First-principles data

HSE06 predicts that the Ga-Bi pair (Ga_Si–Bi_Si) in c-elemental silicon has an Eb for p-type limit, EF = Ev (positive if bound) of 0.67 eV, an Eb for EF = Ev + Eg/2 (positive if bound) of 0.67 eV, an Eb for n-type limit, EF = Ec (positive if bound) of 0.63 eV and an Eb for neutral pair from neutral constituents (positive if bound) of 1.77 eV.
HSE06 predicts that Ge on As's site in stibioclaudetite (SbAsO3) [P21/c] has a (-1/+1) thermodynamic transition level above the valence band edge of 1.97 eV and a (-1/+1) thermodynamic transition level below the conduction band edge of 2.53 eV.